Simulation summary

According to optB88-vdW//r²SCAN+rVV10, the reaction Mo(CO)6 → Mo(CO)5* + CO* at a full inhibitor layer of trimethoxy(propyl)silane (bound by Si(nPr)(OMe)3 → SiC5H13O2* + CH2O* + ½ H2; 2.0 per nm²) on bare W(110) (1.48 nm² cell) (remark: not checked against measurements; other bonds change too; the inhibitors move aside, over an unknown barrier) has a reaction energy to the adsorbed products, relative to the separated reactants of -1.19 eV.

At the rev-vdW-DF2 level, the reaction cymene* + O* → cyclo[C(C(CH3)2)CHCHC(CH3)CHCH]* + OH* on Ru(10-11) (cymene: p-cymene) (remark: not checked against measurements) shows a reaction energy with each species adsorbed separately of 0.03 eV.

According to RPBE//rev-vdW-DF2, SiCl₄* → SiCl₃* + Cl* on Si-terminated C54-TiSi₂(111) (8.8 preadsorbed Si/nm²) (A = 1.36 nm²) (remark: not checked against measurements) has a reaction energy with each species adsorbed separately of -0.47 eV.

At the rev-vdW-DF2 level, CHNHC* dissociation to CNHC* + H* at the (111) surface of nickel (remark: not checked against measurements) shows a reaction energy with each species adsorbed separately of 0.19 eV.

According to rev-vdW-DF2, the elementary step CH₃N* + * → CH₂N* + H* on Mo₅Si₃(110) with Si termination (remark: not checked against measurements) has a reaction energy with each species adsorbed separately of 0.28 eV.

According to RPBE//rev-vdW-DF2, the bond-breaking step that turns adsorbed CH₃NC(CH₃)NCH into adsorbed CH₃NC(CH₃)NC plus hydrogen adatom on Al/Rh-terminated RhAl(110) (remark: not checked against measurements) has a reaction energy with each species adsorbed separately of -0.27 eV.

According to optB88-vdW//rev-vdW-DF2, the reaction SiClF2* → SiClF* + F* on Mo/Si-terminated tetragonal MoSi2(110) (remark: not checked against measurements) has a reaction energy with each species adsorbed separately of 0.75 eV.

At the rev-vdW-DF2 level, CH₃CH(CH₃)NC(CH₃)N* dissociation to CH₃C(CH₃)NC(CH₃)N* + H* at the (111) surface of copper (remark: not checked against measurements) shows a reaction energy with each species adsorbed separately of 0.44 eV.